Calculated properties

We ran r²SCAN on the (100) face of MnAu6Ag2 [C2/m, #12] (8.6 Å film) and found that its electronic density of states near the Fermi level (within about 0.2 eV) is 0.277 states/eV per atom and its highest spin moment of any atom is 4.437 Bohr magnetons. When the (100) face of TaRuRhGa [I-4m2, #119] (6.2 Å film) is calculated with r²SCAN, the average nearest-neighbor distance is 2.635 Å, the film thickness (nucleus to nucleus) is 4.425 Å and the closest atom–atom distance is 2.613 Å. We ran PET-OMAD-S (machine-learned potential) on the (110) face of Ag3Cu7 [Pmmm, #47] (4.0 Å film) (remark: doubtful: the cells may differ in a second way, such as a distortion that only some of them made, so their differences needn't come from the stated change) and found that its surface formation energy is 1.50 J/m2. We ran PBEsol+DMFT on Ni_Si in CrMnIrSi [F-43m, #216] (1 in 8) and found that its largest paramagnetic-state d-shell local moment at long times is 3.386 Bohr magnetons and its largest instantaneous d-shell magnetic moment is 3.585 Bohr magnetons. When the (010) surface of RuRh2Co2Al5 [Cm] (8.2 Å film) is calculated with r²SCAN, the average nearest-neighbor distance is 2.470 Å, the film thickness (nucleus to nucleus) is 6.276 Å and the closest atom–atom distance is 2.392 Å. When TiNbSb [P4/nmm, #129] is calculated with LDA, the electronic density of states near the Fermi level (within about 0.2 eV) is 0.618 states/eV per atom. When Sn2Si5 [C2/m] is calculated with r²SCAN, the calculated lowest direct bandgap is 0.388 eV. When Na2CuCaYS4 [P-42m, #111] is calculated with r²SCAN (remark: doubtful: the cell and its end members may not have kept one structure), the mixing energy relative to Na3CaYS4 and Cu3CaYS4 in the P-43m structure is -21.99 meV atom⁻¹. When the (001) face of CoNi5 [P2/m, #10] (18.0 Å film) is calculated with vdW-DF-cx (remark: doubtful: it includes the strain energy of another functional's geometry), the surface formation energy is 2.61 J/m2. We ran r²SCAN on a neutral Zn vacancy (site 2 of 3) in ScAu4Zn3 [P4/mmm] (32-atom cell, from the pure elements) and found that its energy of formation is 0.84 eV. When PtPd8Sn2 [Immm, #71] is calculated with r2SCAN-L (remark: doubtful: it includes the strain energy of another functional's geometry), the E_form is -0.31 eV atom⁻¹. We ran PET-OMAD-S+D3(BJ) (machine-learned potential) on Cd4ZnS4Te [R3m, #160] and found that its average volume per atom is 24.5 Å³ per atom.